1. SiSn in Fm-3m: GGA-PBE (remark: without LO-TO splitting) highest zone-center phonon 183 cm⁻¹